Computed values

Q: What does GGA-PBEsol give for wurtzite AlN with B on 16.7% of the cation sites ((0001) film at -2% biaxial strain, one quasi-random Al40B8N48 cell, single domain) (remark: not checked against measurements; linear only in small strains)?
A: The e31 is -0.67 C/m², the e15 is -0.42 C/m² and the e31,f is -0.85 C/m².

Task: estimate the GGA-PBEsol result for Y-substituted polar orthorhombic HfO₂ with Y on 6.25% of cation sites and 1.56% of the O sites vacant to compensate it (Hf₃₀Y₂O₆₃ SQS (one configuration), (001) film, in-plane strain -3% biaxial, single domain, long axis labelled 1, polarization axis labelled 3 with its sense taken from the fluorite parent) (remark: not checked against measurements).
Answer: e31 -0.42 C/m², e32 -1.52 C/m², e15 0.09 C/m² and e24 0.86 C/m²

Q: What does r2SCAN+rVV10 give for Sr-substituted polar orthorhombic HfO₂ with Sr on 9.38% of cation sites and 4.69% of the O sites vacant to compensate it (at zero stress, single quasirandom Hf₂₉Sr₃O₆₁ supercell without domain walls, tensor axes: 1 long axis, 3 along P (P = 0 in fluorite)) (remark: not checked against measurements; the polar phase is strongly distorted)?
A: The e31 is 0.72 C/m², the e32 is -0.49 C/m², the e15 is 0.45 C/m² and the e24 is 0.83 C/m².

Task: estimate the LDA result for vacancy-compensated 12.5 cation% La-doped HfO₂ in the polar Pca21 structure (3.12% of O sites vacant, dopants grouped on neighbouring cation sites) (zero external stress, Hf₂₈La₄O₆₂ periodic cell, one domain, index 1 for the long axis and 3 for the polar axis, pointing along P relative to fluorite) (remark: not checked against measurements; the polar phase is strongly distorted).
Answer: e31 -0.08 C/m², e32 -1.81 C/m², e15 0.56 C/m² and e24 3.43 C/m²

Q: What does GGA-PBEsol give for Y-substituted polar orthorhombic Hf₀.₅Zr₀.₅O₂ with Y on 18.8% of cation sites and 4.69% of the O sites vacant to compensate it (at zero stress, single quasirandom Hf₁₃Zr₁₃Y₆O₆₁ supercell without domain walls, tensor axes: 1 long axis, 3 along P (P = 0 in fluorite)) (remark: not checked against measurements; the polar phase is strongly distorted; a more distorted form of the stress-free polar phase is lower)?
A: The e31 is 0.13 C/m², the e32 is -0.68 C/m², the e15 is 0.11 C/m² and the e24 is 0.74 C/m².

Task: estimate the GGA-PBEsol result for Gd-substituted polar orthorhombic Hf₀.₂₅Zr₀.₇₅O₂ with Gd on 12.5% of cation sites and 3.12% of the O sites vacant to compensate it (at zero stress, single quasirandom Zr₂₁Hf₇Gd₄O₆₂ supercell without domain walls, tensor axes: 1 long axis, 3 along P (P = 0 in fluorite)) (remark: not checked against measurements; the polar phase is strongly distorted; a more distorted form of the stress-free polar phase is lower; linear only in small strains).
Answer: e31 -1.03 C/m², e32 -0.94 C/m², e15 0.02 C/m² and e24 0.93 C/m²

Task: estimate the r2SCAN+rVV10 result for Ca and Si co-doped wurtzite GaN (16.7% and 16.7% of cation sites, respectively) ((0001) growth plane, -2% biaxial strain, one quasi-random Ga₃₂Ca₈Si₈N₄₈ simulation cell, free of domain walls) (remark: not checked against measurements).
Answer: e31 -0.65 C/m², e15 -0.46 C/m² and e31,f -0.77 C/m²

Q: What does r²SCAN give for wurtzite AlN with Be on 12.5% of the cation sites and Zr on 12.5% of the cation sites (stress-free, one quasi-random Al36Be6Zr6N48 cell, single domain) (remark: not checked against measurements; linear only in small strains)?
A: The e31 is -0.72 C/m², the e15 is -0.19 C/m² and the e31,f is -1.36 C/m².

Q: What does r2SCAN+rVV10 give for polar orthorhombic (Pca21) Hf0.5Zr0.5O2 with Ga on 12.5% of the cation sites and Nb on 12.5% of the cation sites (stress-free, one quasi-random Hf12Zr12Ga4Nb4O64 cell, single domain, axis 1 the long one and 3 along the polarization as counted from fluorite) (remark: not checked against measurements)?
A: The e31 is -3.65 C/m², the e32 is -2.52 C/m², the e15 is -0.54 C/m² and the e24 is 0.90 C/m².

Task: estimate the HSE result for Yb-substituted polar orthorhombic ZrO₂ with Yb on 12.5% of cation sites and 3.12% of the O sites vacant to compensate it (at zero stress, single quasirandom Zr₂₈Yb₄O₆₂ supercell without domain walls, tensor axes: 1 long axis, 3 along P (P = 0 in fluorite)) (remark: not checked against measurements; the polar phase is strongly distorted).
Answer: e31 -0.22 C/m², e32 -1.13 C/m², e15 -0.06 C/m² and e24 0.93 C/m²

Task: estimate the r²SCAN result for polar orthorhombic (space group No. 29) ZrO₂ with Ge on 6.25% of cation sites and uncompensated V_O on 3.12% of the O sublattice (at zero stress, single quasirandom Zr₃₀Ge₂O₆₂ supercell without domain walls, tensor axes: 1 long axis, 3 along P (P = 0 in fluorite)) (remark: not checked against measurements).
Answer: e31 -1.95 C/m², e32 -1.91 C/m², e15 -0.39 C/m² and e24 0.64 C/m²

Task: estimate the r2SCAN+rVV10 result for Pca2_1 Hf₀.₅Zr₀.₅O₂:(Y,Ce) with 12.5% Y and 6.25% Ce on the cation sublattice and 3.12% charge-compensating V_O on the O sublattice (at zero stress, single quasirandom Hf₁₃Zr₁₃Y₄Ce₂O₆₂ supercell without domain walls, tensor axes: 1 long axis, 3 along P (P = 0 in fluorite)) (remark: not checked against measurements; the polar phase is strongly distorted; a more distorted form of the stress-free polar phase is lower).
Answer: e31 0.26 C/m², e32 -0.44 C/m², e15 0.14 C/m² and e24 0.83 C/m²

Q: What does HSE give for Ca-substituted polar orthorhombic ZrO₂ with Ca on 9.38% of cation sites and 4.69% of the O sites vacant to compensate it (at zero stress, single quasirandom Zr₂₉Ca₃O₆₁ supercell without domain walls, tensor axes: 1 long axis, 3 along P (P = 0 in fluorite)) (remark: not checked against measurements; the polar phase is strongly distorted)?
A: The e31 is 4.35 C/m², the e32 is 0.35 C/m², the e15 is 0.34 C/m² and the e24 is 1.10 C/m².

Task: estimate the GGA-PBEsol result for Sc-substituted polar orthorhombic Hf₀.₅Zr₀.₅O₂ with Sc on 18.8% of cation sites and 4.69% of the O sites vacant to compensate it (at zero stress, single quasirandom Hf₁₃Zr₁₃Sc₆O₆₁ supercell without domain walls, tensor axes: 1 long axis, 3 along P (P = 0 in fluorite)) (remark: not checked against measurements; the polar phase is strongly distorted; a more distorted form of the stress-free polar phase is lower).
Answer: e31 0.87 C/m², e32 -0.65 C/m², e15 0.38 C/m² and e24 0.98 C/m²

Q: What does GGA-PBEsol give for Y-substituted polar orthorhombic HfO₂ with Y on 12.5% of cation sites and 3.12% of the O sites vacant to compensate it (Hf₂₈Y₄O₆₂ SQS (one configuration), (111) film, in-plane strain +2% biaxial, single domain, long axis labelled 1, polarization axis labelled 3 with its sense taken from the fluorite parent) (remark: not checked against measurements)?
A: The e31 is -0.93 C/m², the e32 is -1.37 C/m², the e15 is -0.03 C/m² and the e24 is 1.16 C/m².

Q: What does r2SCAN+rVV10 give for Gd-substituted polar orthorhombic HfO₂ with Gd on 6.25% of cation sites and 1.56% of the O sites vacant to compensate it (Hf₃₀Gd₂O₆₃ SQS (one configuration), (111) film, in-plane strain +3% biaxial, single domain, long axis labelled 1, polarization axis labelled 3 with its sense taken from the fluorite parent) (remark: not checked against measurements)?
A: The e31 is -3.97 C/m², the e32 is -2.58 C/m², the e15 is -0.63 C/m² and the e24 is 0.62 C/m².

Q: What does r²SCAN give for wurtzite AlN with Ca on 16.7% of the cation sites and Si on 16.7% of the cation sites ((0001) film at -1% biaxial strain, one quasi-random Al32Ca8Si8N48 cell, single domain) (remark: not checked against measurements)?
A: The e31 is -0.70 C/m², the e15 is -0.42 C/m² and the e31,f is -0.89 C/m².

Q: What does r2SCAN+rVV10 give for wurtzite-type AlN with scandium substituted on 33.3% of the cation sites ((0001) growth plane, +3% biaxial strain, one quasi-random Al₃₂Sc₁₆N₄₈ simulation cell, free of domain walls) (remark: not checked against measurements)?
A: The e31 is -0.72 C/m², the e15 is -0.06 C/m² and the e31,f is -4.23 C/m².

Q: What does r2SCAN+rVV10 give for polar orthorhombic (space group No. 29) Hf₀.₅Zr₀.₅O₂ with Si on 6.25% of cation sites and uncompensated V_O on 3.12% of the O sublattice (at zero stress, single quasirandom Hf₁₅Zr₁₅Si₂O₆₂ supercell without domain walls, tensor axes: 1 long axis, 3 along P (P = 0 in fluorite)) (remark: not checked against measurements; the polar phase is strongly distorted)?
A: The e31 is -1.31 C/m², the e32 is -1.12 C/m², the e15 is -0.16 C/m² and the e24 is 0.73 C/m².

Q: What does r²SCAN give for polar orthorhombic (Pca21) HfO2 with Ce on 6.25% of the cation sites ((001) film at -3% biaxial strain, one quasi-random Hf30Ce2O64 cell, single domain, axis 1 the long one and 3 along the polarization as counted from fluorite) (remark: not checked against measurements)?
A: The e31 is -0.73 C/m², the e32 is -1.51 C/m², the e15 is 0.05 C/m² and the e24 is 0.85 C/m².

Task: estimate the LDA result for Mg-substituted polar orthorhombic Hf₀.₅Zr₀.₅O₂ with Mg on 3.12% of cation sites and 1.56% of the O sites vacant to compensate it (Zr₁₆Hf₁₅MgO₆₃ SQS (one configuration), (001) film, in-plane strain -2% biaxial, single domain, long axis labelled 1, polarization axis labelled 3 with its sense taken from the fluorite parent) (remark: not checked against measurements).
Answer: e31 -0.21 C/m², e32 -1.61 C/m², e15 0.07 C/m² and e24 0.93 C/m²